Simulation summary

According to HSE06 hybrid DFT, As substituting for P (6-fold site) in In2PSb (P-1) (1 in 9) has a near-Fermi-level density of states (DOS, window half-width ≈ 0.4 eV) of 0.249 states/eV per atom. At the r2SCAN meta-GGA level, vanadium on the Nb site (site 1 of 2) in trigonal Co12Nb2TaW (P3m1) (substituted fraction x = 1/6) shows a cell length a of 5.087 Å, a lattice parameter c of 8.174 Å, a mean dopant–neighbour distance over the 12 closest atoms of 2.516 Å and a relative change in mean atomic volume of -0.780 %. At the HSEsol level, a sheet of SnSSe (P2/m) (2 layers) shows an electron affinity of 5.09 eV. At the DFT (PBEsol) level, Zr on the Sc site (ZrSc) in tetragonal HfInSc2 (P4/mmm) (substituted fraction x = 1/16) shows a cell length a of 3.237 Å, a lattice parameter c of 8.388 Å, a mean dopant–neighbour distance over the 12 closest atoms of 3.143 Å and a relative change in mean atomic volume of -0.030 %. At the r2SCAN+rVV10 level, Ni on the Pt site (NiPt) in hexagonal Cu4LaPt (P-6m2) (substituted fraction x = 1/6) shows a near-Fermi-level density of states (DOS, window half-width ≈ 0.4 eV) of 0.456 states/eV per atom. According to HSE06 hybrid DFT, the (110) surface of IrCoGe2 (Fm-3m) (8.5 Å film) has a computed electronic band gap of 0.00 eV. According to BEEF-vdW, a neutral vacancy on the As sublattice (VAs) (site 2 of 2) in monoclinic Al4As3N (C2) (calculated in a cell of 48 atoms) has a near-Fermi-level density of states (DOS, window half-width ≈ 0.4 eV) of 0.159 states/eV per atom. According to HSE06 hybrid DFT, a two-dimensional crystal of Ga6SSeTe4 (remark: doubtful) has an electron affinity of 3.45 eV. According to MACE-MPA-0 (machine-learned potential), monoclinic Ba2C2Cl (C2/c) has a formation energy of -0.88 eV/atom. At the HSE06+D3 level, Y2In2SeS5 (Cm) shows a computed electronic band gap of 1.57 eV. According to DFT (PBEsol), hexagonal CrIr2 (P-62m) has a near-Fermi-level density of states (DOS, window half-width ≈ 0.2 eV) of 0.941 states/eV per atom, an isotropic shear modulus μ (Hill approximation) of 183.4 GPa, a Hill-averaged Young's modulus of 468.9 GPa, a stiffness matrix element C11 of 620.8 GPa, a stiffness matrix element C12 of 242.7 GPa and a stiffness matrix element C13 of 201.5 GPa. According to r2SCAN meta-GGA, Ir on the Pt site (IrPt) (10-fold site) in orthorhombic MoPt2Si3 (Pmc21) (substituted fraction x = 1/8) has a cell length a of 3.479 Å, a lattice constant b of 9.209 Å, a lattice parameter c of 5.491 Å, a mean dopant–neighbour distance over the 10 closest atoms of 2.654 Å and a relative change in mean atomic volume of -0.369 %. At the r2SCAN meta-GGA level, Nb2GaN (P63/mmc) (remark: doubtful: it includes the strain energy of another functional's geometry) shows a formation energy of -0.79 eV/atom. At the MS0 level, orthorhombic GaLa5Pd2 (Fmmm) (remark: doubtful: the average over energy may be far from the value at the Fermi level itself, and can even change the other way) shows a near-Fermi-level density of states (DOS, window half-width ≈ 0.4 eV) of 1.022 states/eV per atom. According to DFT (PBEsol), Ir on the Pd site (IrPd) (6-fold site) in orthorhombic MgO6Pd3 (Cmmm) (substituted fraction x = 1/12) has a total spin magnetic moment of the cell of 0.999 μ_B and a maximum local spin moment of 0.415 μ_B. At the MACE-MPA-0 (machine-learned potential) level, the (010) surface of monoclinic Cs2PbS4Zn2 (C2/m) (6.1 Å slab) shows a surface energy of 0.39 J/m2. According to DFT (PBEsol), neutral Sb on the Cd site (SbCd) in orthorhombic BiCa2CdSb (Cmc21) (calculated in a cell of 30 atoms) has a computed HOMO-LUMO gap of 0.000 eV. According to PET-OMat-S (machine-learned potential), Sb on the S site (SbS) (next to 2 Sn and 1 Zr) in monoclinic S8Sn2TiZr (P2/m) (substituted fraction x = 1/16) (remark: doubtful: it includes the strain energy of another functional's geometry) has a substitutional energy of 0.78 eV. According to r2SCAN+rVV10+SOC, the (11-20) surface of WTi2SiC4 (P3m1) (8.1 Å film) has a near-Fermi-level density of states (DOS, window half-width ≈ 0.2 eV) of 0.385 states/eV per atom. At the r2SCAN meta-GGA level, a neutral Al vacancy (site 5 of 6) in Al2O3 (Pm) (30-atom cell, Al-rich) shows an E_f of 12.11 eV. According to PET-OMat-S (machine-learned potential), monoclinic CaLiPtSr (Cm) has a speed of sound (shear waves, polycrystal) of 1.679 km/s and a Debye characteristic temperature from elastic data of 178.1 K. At the DFT (PBEsol) level, Hf on the Ti site (HfTi) (6-fold site) in orthorhombic Nb3Si4Ti3 (Amm2) (substituted fraction x = 1/9) shows a near-Fermi-level density of states (DOS, window half-width ≈ 0.4 eV) of 0.416 states/eV per atom. At the r2SCAN+SOC level, the (010) surface of Sc3PTe (P21/m) (3.9 Å film) shows a near-Fermi-level density of states (DOS, window half-width ≈ 0.2 eV) of 0.897 states/eV per atom. According to r2SCAN+rVV10, Pb substituting for In (site 1 of 2) in Sc4NiIn3 (P4/mmm) (1 in 12) has a near-Fermi-level density of states (DOS, window half-width ≈ 0.4 eV) of 0.516 states/eV per atom, a spin polarisation of the electronic states near the Fermi level of 20.55 % and a maximum local spin moment of 0.498 μ_B. According to r2SCAN meta-GGA, the (100) surface of tetragonal LaMgY (I4mm) (5.6 Å slab) has a surface energy of 0.89 J/m2. At the vdW-DF3-opt2 level, trigonal BaMg2N2O8 (P-3) shows a directionally averaged hole effective mass (harmonic mean) of 7.888 mₑ. At the HSE06 hybrid DFT level, S on the F site (SF) (2-fold site) in monoclinic F8SiZn2 (C2/m) (substituted fraction x = 1/24) shows a computed HOMO-LUMO gap of 3.053 eV, a total spin magnetic moment of the cell of 1 μ_B and a maximum local spin moment of 0.565 μ_B. At the PET-MAD-S 1.6 (machine-learned potential) level, neutral Ga on the Ge site (GaGe) (site 2 of 3) in tetragonal Cu3GaGe4La2 (P-4m2) (30-atom cell, chemical potentials of the pure elements) shows an E_f of -0.13 eV. At the v2-sregTM level, a neutral Au vacancy (14-fold site) in Ca4Au3Sb (I4/mmm) (32-atom cell) (remark: doubtful) shows a near-Fermi-level density of states (DOS, window half-width ≈ 0.4 eV) of 0.486 states/eV per atom. At the r2SCAN+rVV10 level, neutral Ta on the Co site (TaCo) in cubic CoRhTaZn (F-43m) (calculated in a cell of 32 atoms) (remark: doubtful) shows a near-Fermi-level density of states (DOS, window half-width ≈ 0.4 eV) of 0.405 states/eV per atom, a spin polarisation of the electronic states near the Fermi level of 16.98 %, a total spin magnetic moment of the cell of 9.415 μ_B and a maximum local spin moment of 1.439 μ_B. According to HSE06 hybrid DFT, the (110) surface of CsHgBrI2 (P21/m) (10.2 Å film) has a surface energy of 0.03 J/m2. According to PET-OMat-S (machine-learned potential), α-RbN3 (I4/mcm) has an isotropic shear modulus μ (Hill approximation) of 10.12 GPa, a Hill-averaged Young's modulus of 25.66 GPa, a stiffness matrix element C11 of 34.47 GPa, a stiffness matrix element C12 of 12.83 GPa, a stiffness matrix element C13 of 9.53 GPa and a stiffness matrix element C33 of 33.26 GPa.